Calculated properties

harmonic transition-state theory on r2SCAN+rVV10//rev-vdW-DF2 run on the reaction SiH2Cl* → SiH2* + Cl* on Mo(110) (remark: the same calculation in rev-vdW-DF2 missed its lab check on barriers; the saddle is mainly another motion than the bond's breaking) finished: log10(k_f/s⁻¹) at 200 °C = 6.3, log10(k_f/s⁻¹) at 300 °C = 7.4, log10(k_f/s⁻¹) at 400 °C = 8.1, log10 k_b (s⁻¹ per site, unit coverages) at 300 °C = -1.3